DFT results

Within MACE-MPA-0 (machine-learned potential), TaVPd2Al2 (P-4m2, #115) is found to have a wavenumber of the lowest-lying optical phonon at the Brillouin zone centre (negative if imaginary) of 91.67 1/cm. Within AM05+SOC, RuRh2Al3 (P4/mmm, #123) is found to have an average DOS within approximately ±0.2 eV of the Fermi level of 0.272 states/eV per atom. Sn7Ge3PbSi (P3m1, #156) was studied in PET-MAD-S 1.6 (machine-learned potential), where its elastic stiffness constant C44 equals 19.99 GPa, its ω_max(Γ) of the simulation cell equals 302.2 1/cm, its formation energy referenced to the P3m1 phases of Sn7Ge3Si2 and Sn7Ge3Pb2 equals 9.979 meV atom⁻¹, its Poisson's ratio (Hill) equals 0.292, its polycrystalline P-wave velocity equals 3.672 km/s and its aggregate shear-wave velocity V_S equals 1.990 km/s. Within LDA, Hf2TaRu (P4/mmm, #123) is found to have an E_form of -0.33 eV/atom. Within PET-OMat-S (machine-learned potential), BaPbSe2 (R-3m, #166) is found to have a mean atomic volume of 33.7 Å3/atom. Within PBEsol, LiNbO3-type ZnSnO3 (R3c) (+3% biaxial strain in the (11-20) plane, other dimensions held) (remark: without LO-TO splitting) is found to have a highest phonon wavenumber at q = 0 (without LO–TO splitting) of 610 1/cm. ScTiB4 (P6/mmm, #191) (2/2 superlattice) was studied in TM, where its mean atomic volume equals 9.1 Å3/atom. Within r2SCAN, Sn2Si3Ge3 (Pm) (remark: doubtful: the gap is so narrow that the bands may be inverted) is found to have a CBM effective mass of 0.11 mₑ.